DFT results

| Compound | Symmetry | System | Method | Remark | Result | lab value |
|---|---|---|---|---|---|---|
| Y2Co2O7 | Fd-3m | - | r2SCAN | - | formation energy -2.4 eV/atom | - |
| Rb2MnSnSe2S2 | P-421m | - | r2SCAN+rVV10 | - | calculated band gap 2.0 eV | - |
| NiCr2O7 | Cmcm | - | r2SCAN+U+rVV10 | - | bulk modulus 20 GPa | - |
| GeF2 | P212121 | (100) surface | r2SCAN+rVV10 | - | surface energy 0.2 J/m2 | - |
| LiNi2Ge2 | P-3m1 | (11-20) face | RPBE | - | adsorption energy of H by RPBE -0.07 eV; adsorption energy of OH by RPBE -0.38 eV; adsorption energy of H less that of OH by RPBE 0.31 eV | - |
| CsCu4As2 | R-3m | - | r2SCAN | - | density 6.55 g/cm³; cohesive energy 3.35 eV/atom; states at Fermi level 0.272 per eV per atom | - |
| TiV2N3 | P-3m1 | - | r2SCAN | - | bulk modulus 273 GPa | - |
| IrOsSbTeSeS | P21 | (100) face | r2SCAN+rVV10 | - | surface energy 1.4 J/m2 | - |
| TlCuS | Pnma | - | r2SCAN+rVV10 | - | net magnetic moment 0.0 μB/atom | - |
| Nd2MgNiO6 | P21/c | - | r2SCAN | 4f moments left out | net magnetic moment 0.0 μB/atom | - |
| Pb4Nb3Se6 | P31m | - | r2SCAN+rVV10 | - | formation energy -0.7 eV/atom | - |
| SrY11Zn2S10 | P4/nmm | - | r2SCAN | - | net magnetic moment 0.0 μB/atom | - |
| TiMnSn4 | P6222 | - | r2SCAN | - | shear modulus 34 GPa; Young's modulus 88 GPa | - |
| FeIrAl2 | I4/mmm | (100) face | r2SCAN | - | surface energy 2.1 J/m2 | - |
| FeAs2 | Pnnm | (101) surface, no spin | r2SCAN | - | surface energy 1.4 J/m2 | - |
| Ac3SnS2 | Pmma | - | r2SCAN | - | volume 33 Å³/atom | - |
| MnIrGa2 | I4/mmm | - | r2SCAN | - | net magnetic moment 0.0 μB/atom | - |
| B2SeS | R3m | substitutional Cd impurity at the B site (Cd_B) | r2SCAN+rVV10, against HSE06's band edges | relaxed again to a c axis 13% shorter than its try's | defect's acceptor level, above the valence-band top 0.98 eV; defect's deepest level, from the nearer band edge 0.98 eV | - |
| ThTe2 | Pnma | - | r2SCAN+D4 | - | energy of a vacancy of Te in a face 1.98 eV | - |
| MgZn2Te2Se | P3m1 | - | r2SCAN | - | shear modulus 22 GPa; Young's modulus 57 GPa | - |
| KCuO2 | Pnma | - | r2SCAN+U | - | formation energy -1.1 eV/atom | - |
| SrGe(BO3)2 | R-3 | - | r2SCAN+rVV10 | - | bulk modulus 137 GPa | - |
| SrCuGa | P213 | (110) face | r2SCAN | - | surface energy 0.9 J/m2 | - |
| Lu2MgZrS6 | C2/m | - | r2SCAN | - | shear modulus 33 GPa; Young's modulus 81 GPa | - |
| Sr5Bi2O2 | Ima2 | - | r2SCAN | - | net magnetic moment 0.0 μB/atom | - |
| AgCuZnSiTe4 | Pc | H at an interstitial site (H_i) | r2SCAN, against HSE06's band edges | - | defect's donor level, below the conduction-band bottom 1.20 eV; defect's deepest level, from the nearer band edge 0.47 eV; defect's acceptor level, above the valence-band top 0.47 eV; formation energy of interstitial H⁺ at the valence-band top 1.29 eV | - |
| HfHg | P4/mmm | (001) face | r2SCAN | - | surface energy 0.5 J/m2 | - |
| CsLa2Ti6Bi10 | Fmmm | - | r2SCAN+rVV10 | - | bulk modulus 39 GPa | - |
| Cs2Sc5Cu6Sn6 | P3m1 | - | r2SCAN+rVV10 | - | volume 25 Å³/atom | - |
| zincblende AlSb | - | - | QSGW | - | calculated band gap 2.2 eV | band gap 1.6 eV (300 K) |
| PbNi2Re2TeO14 | P3 | - | r2SCAN+U+rVV10 | - | formation energy -1.4 eV/atom | - |
| Ta2IrAl3 | Pm | - | r2SCAN | - | volume 15 Å³/atom | - |